DFT results

Calculations on the lead manganese chloride PbMn₂Cl₆ (space group P3̄1m) with DFT-LDA (remark: doubtful) yield a harmonic average of the effective mass of holes over crystal directions of 1.254 mₑ. With HSE06 hybrid DFT, we obtain for the (001) surface of BaCa2Sn (space group Cmcm) (13.5 Å film) a density of states within about 0.2 eV of the Fermi energy of 0.781 states/eV per atom.